Calculated properties

amorphous SiO2 with 4.1 OH per nm², carrying the product of O-H* + RuCp2 → O-Ru(C5H5)* + CpH, reaction Ru(C5H5)* + H2 → RuH* + CpH, 1.45 nm² surface unit cell, gas-phase pressure of 10 Pa by transition-state theory on r2SCAN+rVV10 (remark: not checked against measurements; a lower path may exist; a structure isn't fully relaxed; one patch of a glass that a learned potential made; the precursor's own reaction is doubtful; the product can fall back, so it assumes a further step that takes 1 s; the slab has a lower form) => log10 of the net rate per site in s⁻¹, ignoring competing reactions (150 °C) -13.3, log10 of the net rate per site in s⁻¹, ignoring competing reactions (250 °C) -12.9, log10 of the net rate per site in s⁻¹, ignoring competing reactions (350 °C) -12.7, log10 of the net rate per site in s⁻¹, ignoring competing reactions (450 °C) -12.5